Calculated properties

At the MACE-MPA-0 (machine-learned potential) level, AgAl5 in C2/m, no. 12 shows a compression modulus of 83 GPa. According to PBEsol, CoAsTe in Pmn21 has a compression modulus of 125 GPa. According to PBEsol, MgY3C in Pm-3m, no. 221 has a compression modulus of 69 GPa. At the PET-OMat-S (machine-learned potential) level, BeAl2Te2Se2 in P1, no. 1 shows a compression modulus of 38 GPa. According to PBEsol, Ag3Sb11 in Cm, no. 8 has a compression modulus of 31 GPa. At the PBEsol level, In3B2As5 in R3m, no. 160 shows a compression modulus of 69 GPa. According to PBEsol, HfNb in P21/m, no. 11 has a compression modulus of 136 GPa. At the PBEsol level, RuPt3 in Pmmm, no. 47 shows a compression modulus of 305 GPa. According to PET-OMat-S (machine-learned potential), NaCa2AgBr6 in R3, no. 146 has a compression modulus of 24 GPa. According to SOGGA, Rb2CaMgBi2 in P-4m2, no. 115 has a compression modulus of 19 GPa. At the HISS level, Cs3LaSc2S6 in Cm, no. 8 shows a compression modulus of 47 GPa. At the PBEsol level, Ti4TaWAl6 in C2/m, no. 12 shows a compression modulus of 139 GPa. At the PBEsol level, Ca3MgO in Pm-3m, no. 221 shows a compression modulus of 44 GPa. According to HSE06, VWRhPt in Pmmm, no. 47 has a compression modulus of 303 GPa. According to PET-MAD-S 1.6 (machine-learned potential), Ti5Cu in Cmmm, no. 65 has a compression modulus of 97 GPa. At the HISS level, ordered Ta0.25Nb0.75Mo in Pmmm, no. 47 shows a compression modulus of 247 GPa. According to MACE-MPA-0 (machine-learned potential), Ti2VIr2CuGa2 in P-4m2, no. 115 has a compression modulus of 189 GPa. At the PBEsol level, SrCaAuAl in Amm2 shows a compression modulus of 34 GPa. At the PBEsol level, Y3AuAl3Ge2 in P-62m, no. 189 shows a compression modulus of 91 GPa. At the GFN1-xTB (tight binding) level, Pb5SnTe6 in C2/m shows a compression modulus of 98 GPa. At the HISS level, La2Rh2AlSi in P4mm, no. 99 shows a compression modulus of 67 GPa. According to HSE06, WMoCoAl in F-43m, no. 216 has a compression modulus of 244 GPa. At the LDA level, TaFeIrZn in F-43m, no. 216 shows a compression modulus of 272 GPa. According to HSE06, ordered Ta0.5Nb0.5P in Pmm2, no. 25 has a compression modulus of 216 GPa. At the PET-MAD-S 1.6 (machine-learned potential) level, MgHg2Se3 in P63mc, no. 186 shows a compression modulus of 47 GPa. At the PBEsol level, HfTiInN in P-3m1, no. 164 shows a compression modulus of 152 GPa. According to PBEsol, MgWRh2 in P4/mmm, no. 123 has a compression modulus of 179 GPa. At the LDA level, Al4PNSb2 in P-4m2, no. 115 shows a compression modulus of 78 GPa. According to HSE06, Co5NiAl2 in I4/mmm, no. 139 has a compression modulus of 155 GPa. According to PET-OMAD-S (machine-learned potential), LiZrRuSb in F-43m has a compression modulus of 136 GPa. At the PBEsol level, ordered MoSn1.5Ge0.5 in Fmm2, no. 42 shows a compression modulus of 136 GPa. At the PET-OMat-S (machine-learned potential) level, ZrNi2Zn3 in P6/mmm, no. 191 shows a compression modulus of 133 GPa.